Calculated properties

When the neutral V_{Cd} defect in tetragonal Ca5Cu2Cd (No. 140) (32-atom cell) is calculated with r²SCAN+D3(BJ)-ATM+SOC, the average DOS within approximately ±0.4 eV of the Fermi level is 0.688 states/eV per atom.
We ran HSE06 hybrid DFT on the neutral C_{Si} defect (site 1 of 6) in monoclinic GeSi6C6Sn (No. 8) (28-atom cell) and found that its average DOS within approximately ±0.4 eV of the Fermi level is 0.067 states/eV per atom.
When tetragonal BaPt2Cd4 (No. 136) is calculated with DFT-LDA, the average DOS within approximately ±0.4 eV of the Fermi level is 0.366 states/eV per atom.
We ran BLYP on the neutral Si_{i} defect in rhombohedral Co3Al3Si (No. 166) (28-atom cell) and found that its average DOS within approximately ±0.4 eV of the Fermi level is 0.584 states/eV per atom and its largest local magnetic moment (spin contribution) is 0.002 Bohr magnetons.
We ran vdW-DF2 on monoclinic Pd3Au8 (No. 12) and found that its average DOS within approximately ±0.4 eV of the Fermi level is 0.300 states/eV per atom.
When monoclinic Sr7In3O2 (No. 10) is calculated with DFT (PBEsol), the average DOS within approximately ±0.4 eV of the Fermi level is 0.485 states/eV per atom.
When the Ga_{Au} defect in orthorhombic AuAg2 (No. 70) (1 in 8) is calculated with rev-vdW-DF2, the average DOS within approximately ±0.4 eV of the Fermi level is 0.279 states/eV per atom.
We ran rev-vdW-DF2 on the neutral V_{Ir} defect (4-fold site) in orthorhombic Sr2Ir3AgGe4 (No. 21) (30-atom cell) and found that its average DOS within approximately ±0.4 eV of the Fermi level is 0.570 states/eV per atom.
When the Ge_{Sb} defect (3-fold site) in monoclinic BaSb3 (No. 12) (1 in 24) is calculated with DFT (PBEsol), the average DOS within approximately ±0.4 eV of the Fermi level is 0.228 states/eV per atom.
We ran WC on trigonal ZrTi2Pt9 (No. 164) and found that its average DOS within approximately ±0.4 eV of the Fermi level is 0.621 states/eV per atom.
We ran r2SCAN meta-GGA on hexagonal Au2CuSn3 (No. 182) and found that its average DOS within approximately ±0.4 eV of the Fermi level is 0.337 states/eV per atom.
When the neutral Ni_{Co} defect in tetragonal CoNi2Cu (No. 123) (32-atom cell) is calculated with DFT (PBEsol), the average DOS within approximately ±0.4 eV of the Fermi level is 1.012 states/eV per atom, the spin polarization around the Fermi energy is -55.77 %, the total spin magnetic moment of the cell is 20.74 Bohr magnetons and the largest local magnetic moment (spin contribution) is 1.714 Bohr magnetons.